- PbBiSbTe$_{4}$ in I$\bar{4}$m2, tetragonal: MACE-MPA-0 (machine-learned potential) lowest optical-branch frequency at the BZ center (negative for an imaginary mode) -113.2 cm-1
- CuAu-I ordered In$_{0.5}$Ga$_{0.5}$As in P$\bar{4}$m2, tetragonal, ε$_{biax}$ = -0.75% in the (001) plane: vdW-DF-C09 lowest optical-branch frequency at the BZ center (negative for an imaginary mode) 58.66 cm-1
- Ta5V3N8 in Fmm2: MACE-MPA-0 (machine-learned potential) lowest optical-branch frequency at the BZ center (negative for an imaginary mode) 103.6 cm-1
- ordered In$_{0.5}$Ga$_{0.5}$N in P$\bar{4}$m2, tetragonal, ε$_{biax}$ = -2% in the (001) plane: SevenNet-0 (machine-learned potential) lowest optical-branch frequency at the BZ center (negative for an imaginary mode) 138.6 cm-1
- scandium niobium hydride (ScNbH$_{2}$) in Pmmm, orthorhombic, +3.6% equibiaxial strain in (100), other strain components zero: DFT (PBE) lowest optical-branch frequency at the BZ center (negative for an imaginary mode) 138.0 cm-1
- Ge$_{2}$Sb$_{2}$SeTe$_{4}$ in Cm, monoclinic: DFT (r2SCAN) lowest optical-branch frequency at the BZ center (negative for an imaginary mode) -42.42 cm-1
- intermetallic Fe$_{2}$CoZn in P4/mmm, tetragonal: DFT (PBE) lowest optical-branch frequency at the BZ center (negative for an imaginary mode) 162.6 cm-1
- indium gallium aluminum nitride (In$_{4}$Ga$_{3}$AlN$_{8}$) in Pm, monoclinic: GFN1-xTB (tight binding) lowest optical-branch frequency at the BZ center (negative for an imaginary mode) 52.94 cm-1
- HfNbGeO$_{6}$ in Imm2, orthorhombic: MACE-MPA-0 (machine-learned potential) lowest optical-branch frequency at the BZ center (negative for an imaginary mode) -221.0 cm-1
- potassium thorium copper sulfide (KThCuS$_{3}$) in Cmcm, orthorhombic: DFT (r2SCAN) lowest optical-branch frequency at the BZ center (negative for an imaginary mode) 48.77 cm-1
- scandium indium aluminum nitride (ScInAl$_{2}$N$_{4}$) in P3m1, trigonal: PET-MAD-S 1.6 (machine-learned potential) lowest optical-branch frequency at the BZ center (negative for an imaginary mode) 88.15 cm-1
- C15 YIr$_{2}$ in Fd$\bar{3}$m, cubic: DFT (PBE) lowest optical-branch frequency at the BZ center (negative for an imaginary mode) 56.24 cm-1